Calculated properties

Crystal	Space group	System	Functional	Remark	Result
VNi₅In	P4/mmm, no. 123	neutral point defect In_V, 28-atom cell	HSE06	-	average DOS within approximately ±0.4 eV of the Fermi level 0.253 states/eV per atom
HfTa3C4	Cmmm	neutral Ta-on-Hf antisite, 32-atom cell	r2SCAN+D3(BJ)-ATM	-	average DOS within approximately ±0.4 eV of the Fermi level 0.288 states/eV per atom
VRh₆Al	P4/mmm, no. 123	point defect Ni_Rh (site 2 of 2), 1 in 24	HSE06	-	average DOS within approximately ±0.4 eV of the Fermi level 0.486 states/eV per atom
AgIn₂	Fm3̄m, no. 225	neutral point defect V_Ag, 24-atom cell	SOGGA	doubtful	average DOS within approximately ±0.4 eV of the Fermi level 0.372 states/eV per atom
WMoRhAl₅	P4/mmm, no. 123	point defect Zn_Al (next to 6 Al, 2 Mo, 2 Rh and 2 W), 1 in 20	r2SCAN-L	-	average DOS within approximately ±0.4 eV of the Fermi level 0.647 states/eV per atom
Fe2Co3PtNi2	Cmmm	-	AM05+SOC	-	average DOS within approximately ±0.4 eV of the Fermi level 0.956 states/eV per atom; maximum local spin moment 2.756 μ_B; maximum absolute site-resolved orbital moment m_orb 0.076 μ_B
La₃Y₅S₈	R3̄m, no. 166	-	HSE06	-	average DOS within approximately ±0.4 eV of the Fermi level 0.408 states/eV per atom
Fe₂CoGaC	P2/m, no. 10	point defect B_C, 1 in 6	PBEsol	-	average DOS within approximately ±0.4 eV of the Fermi level 0.933 states/eV per atom; spin polarization around the Fermi energy -36.06 %; total spin moment per cell 13.09 μ_B; maximum local spin moment 1.060 μ_B
CuGeAsS	R3m, no. 160	point defect P_As, 25% P	r2SCAN+D3(BJ)+SOC	-	average DOS within approximately ±0.4 eV of the Fermi level 0.089 states/eV per atom
Fe₃Si	Fm3̄m, no. 225	point defect Re_Fe (next to 8 Fe), 1 in 24	optB88-vdW	-	average DOS within approximately ±0.4 eV of the Fermi level 0.986 states/eV per atom; spin polarization around the Fermi energy 23.67 %; total spin moment per cell 34.11 μ_B; maximum local spin moment 2.523 μ_B
Mg₄Sc₅Au	P4/mmm, no. 123	-	BLYP	-	average DOS within approximately ±0.4 eV of the Fermi level 1.080 states/eV per atom
cubic Pt₃Al	-	point defect Li_Pt, 1 in 24	PBEsol	-	average DOS within approximately ±0.4 eV of the Fermi level 0.553 states/eV per atom
FeCo7	P-6m2	-	HSE06	-	average DOS within approximately ±0.4 eV of the Fermi level 0.457 states/eV per atom; spin polarization around the Fermi energy -54.69 %; maximum local spin moment 3.090 μ_B
Sc₄P₃Te	P6₃/mmc, no. 194	point defect N_P (site 1 of 2), 1 in 18	r2SCAN	-	average DOS within approximately ±0.4 eV of the Fermi level 0.261 states/eV per atom
Zr₂NbVN₄	P1, no. 1	-	SOGGA	-	average DOS within approximately ±0.4 eV of the Fermi level 0.340 states/eV per atom
Ag2CuSnSe4	I-4	-	LDA	-	average DOS within approximately ±0.4 eV of the Fermi level 0.535 states/eV per atom
Zr2PdCu3In2	P-4m2	neutral Pd vacancy, 32-atom cell	HSE06	-	average DOS within approximately ±0.4 eV of the Fermi level 0.233 states/eV per atom
V3SiGe5	C2	-	r2SCAN	-	average DOS within approximately ±0.4 eV of the Fermi level 0.481 states/eV per atom; VSi₂–VGe₂ mixing energy (P6222 endmembers as reference) 16.79 meV/atom
V5W11	P4/mmm	-	r2SCAN+rVV10	-	average DOS within approximately ±0.4 eV of the Fermi level 0.485 states/eV per atom
Ni₆In₂C	P4/mmm, no. 123	neutral point defect V_Ni (12-fold site), 36-atom cell	PBEsol	-	average DOS within approximately ±0.4 eV of the Fermi level 0.618 states/eV per atom
Ta₃V₃Rh₂	R32, no. 155	neutral point defect Vac_Ta, 32-atom cell	r2SCAN	-	average DOS within approximately ±0.4 eV of the Fermi level 0.879 states/eV per atom
Hf₄Zr₃C₇	R3m, no. 160	neutral point defect V_Hf (site 2 of 4), 42-atom cell	r2SCAN	-	average DOS within approximately ±0.4 eV of the Fermi level 0.254 states/eV per atom
Sc₆Al₂CN	Fm3̄m, no. 225	-	HSE06	-	average DOS within approximately ±0.4 eV of the Fermi level 0.290 states/eV per atom
FeCoGa	I4mm, no. 107	-	r2SCAN	-	average DOS within approximately ±0.4 eV of the Fermi level 0.582 states/eV per atom; spin polarization around the Fermi energy -53.44 %; maximum local spin moment 2.847 μ_B
PdCo₂NiGe₂	P3m1, no. 156	point defect Mn_Ni, 1 in 6	PBEsol	-	average DOS within approximately ±0.4 eV of the Fermi level 0.814 states/eV per atom; spin polarization around the Fermi energy -12.47 %; maximum local spin moment 2.405 μ_B
NbCrN	P4/nmm, no. 129	neutral point defect Nᵢ, 24-atom cell	PBEsol	-	average DOS within approximately ±0.4 eV of the Fermi level 0.449 states/eV per atom
Ag	Fm-3m	W substituting for Ag, 1 in 27	PBEsol	doubtful	average DOS within approximately ±0.4 eV of the Fermi level 0.470 states/eV per atom
BeCu2GeSe4	I-42m	Sb substituting for Se, 1 in 16	r2SCAN	-	average DOS within approximately ±0.4 eV of the Fermi level 0.189 states/eV per atom
ZrPd2Si2	Cmc21	-	optB88-vdW	-	average DOS within approximately ±0.4 eV of the Fermi level 0.415 states/eV per atom
CuHf₂Bi₃	P4̄m2, no. 115	point defect Hg_Cu, 1 in 4	vdW-DF	-	average DOS within approximately ±0.4 eV of the Fermi level 0.560 states/eV per atom
SnPt3SSe7	P3m1	-	r2SCAN+D3(BJ)	-	average DOS within approximately ±0.4 eV of the Fermi level 0.124 states/eV per atom
HfTiNi	Pnma	-	HSE06	-	average DOS within approximately ±0.4 eV of the Fermi level 0.492 states/eV per atom